Simulation summary

When SiMe3(OH) adsorbed on Si0.5Ge0.5(100)-(2×1), with one H on each dimer atom (0.82 intact molecules per nm²) is calculated with r²SCAN+rVV10 (remark: one random arrangement of the alloy), the shortest nonbonded H···Ge distance between adsorbate H and surface Ge is 2.84 Å and the largest Δd(Si-C) on adsorption is 0.010 Å.